First-principles data

[PBEsol] orthorhombic BaCaTiNbO6 (Pmmm): avg. distance from Ca to its 12 NNs = 2.788 Å
[PBE] orthorhombic SrCaTiSnO6 (Pmmm): avg. distance from Ca to its 12 NNs = 2.823 Å